Simulation summary

When the point defect V_F^{0} (site 2 of 3) in orthorhombic Mn3ZnF8 (space group #21) (supercell size: 36 atoms, reference: pure elements) is calculated with r²SCAN+rVV10 (remark: not the ground state), the formation energy is 5.75 eV.
We ran DFT-PBEsol on the point defect Cu_i^{0} in trigonal CsAgSnCl6 (space group #149) (supercell size: 27 atoms, reference: pure elements) and found that its formation energy is 0.97 eV.